ScGeSbO6 (P42nm, tetragonal), missing scandium atom, at the allowed chemical potentials that minimize its formation energy / r²SCAN with HSE06 band edges / E_form (EF at midgap): 4.70 eV
BaTe4O9 (C2/c, monoclinic), hydrogen interstitial, at the allowed chemical potentials that minimize its formation energy / r²SCAN with HSE06 band edges / E_form (EF at midgap): 0.83 eV
Ca4GeN4 (P21/c), Ni on Ge's site, in the growth that favours it most / r²SCAN with HSE06 band edges (remark: further charges may be stable) / E_form (EF at midgap): 2.08 eV
W2O3(PO4)2 (Pnma), interstitial H, in the growth that favours it most / r²SCAN with HSE06 band edges (remark: further charges may be stable) / E_form (EF at midgap): -0.84 eV
monoclinic wolframite NbScO4, missing oxygen atom, Wyckoff position 4g (0.28, 0.39, 0.06), chemical potential limit giving the lowest defect formation energy / r²SCAN with HSE06 band edges (remark: further charges may be stable) / E_form (EF at midgap): -0.19 eV
SnBa3P3 (P21/c, monoclinic), missing tin atom, at the allowed chemical potentials that minimize its formation energy / r²SCAN+rVV10 with HSE06 band edges (remark: further charges may be stable) / E_form (EF at midgap): 1.86 eV
SrCuInS3 (P21/m), Sn on In's site, in the growth that favours it most / r²SCAN with HSE06 band edges / E_form (EF at midgap): 0.50 eV
Sb2S3 (C2/m, monoclinic), chlorine substituting for sulfur, most favourable growth environment for this defect, position 4i, (x, y, z) = (0.43, 0, 0.15) / r²SCAN+rVV10 with HSE06 band edges / E_form (EF at midgap): 0.32 eV